Computed values

* monoclinic ZrO2(010) between TiN(001) electrodes, Zr atom (bonded to 6 O at 2.05 to 2.21 Å; 3.5 Å into the monoclinic ZrO2(010) from the electrode's outer plane) in a stack: PBEsol ΔSCF on r²SCAN geometries (remark: atoms' shifts narrowly missed their lab check; one small model of the interface; the stack has a lower, rebuilt form; the stack's own moments are left out; a final state screened by an electron from the metal, up to 1 eV under the poorly screened one; the oxide's binding energies are probably too high) Zr 3d BE shift vs. ZrF$_{4}$(g) (solid from E$_{F}$, gas from E$_{vac}$) -9.02 eV
* orthorhombic-phase Hf$_{0.5}$Zr$_{0.5}$O$_{2}$ with TiN(111) top and bottom electrodes, Zr atom (bonded to 5 O at 2.03 to 2.39 Å and 1 Ti at 3.63 Å; 2.7 Å into the orthorhombic Hf0.5Zr0.5O2 from the electrode's outer plane that the polarization points towards) in a stack: r²SCAN ΔSCF (remark: atoms' shifts narrowly missed their lab check; one small model of the interface; the stack's own moments are left out; a final state screened by an electron from the metal, up to 1 eV under the poorly screened one; the oxide's binding energies are probably too high) Zr 3d BE shift vs. ZrF$_{4}$(g) (solid from E$_{F}$, gas from E$_{vac}$) -10.43 eV